DFT results

compound & symmetry & functional & remark & formation energy [eV per atom] \\
\hline
Co2BaCO & Fmmm & GGA-PBE & - & -0.48 \\
MnFeCoNi9 & Amm2 & WC & doubtful: it includes the strain energy of another functional's geometry & -0.06 \\
Co8WTaTi2 & P3m1 & PBE+rVV10L & doubtful: it includes the strain energy of another functional's geometry & -0.20 \\
Ge3Si2 & R3m & r²SCAN & doubtful: it includes the strain energy of another functional's geometry & 0.02 \\
NiPtCo & P3m1 & PET-OMat-S (machine-learned potential) & - & 0.00 \\
LiCu4PSb2 & P4/mmm & PET-MAD-S 1.6 (machine-learned potential) & - & -0.03 \\
Cd2AsCl & P3m1 & PBE+D3(BJ) & - & -0.33 \\
IrZrSr2O6 & P4/mmm & SCAN & doubtful: it includes the strain energy of another functional's geometry & -2.69 \\
PtTiSe4 & P2_1/m & LDA & - & -0.73 \\
1T-RhTe2 & P-3m1 & GGA-PBEsol & doubtful: it includes the strain energy of another functional's geometry & -0.42 \\
W8Ni3Co & Pm-3m & GGA-PBE & - & 0.79 \\
Si8C7Ge & Pm & GGA-PBEsol & - & -0.03 \\